Calculated properties

crystal	symmetry	system	method	remark	result
RbPbAs	P6_3mc	neutral vacancy on the rubidium sublattice, vs. pure elements, 24 atoms/cell	r2SCAN	-	formation energy 1.9 eV
MnGa2O4	Fd-3m	-	PBEsol	not the ground state	formation energy -1.8 eV per atom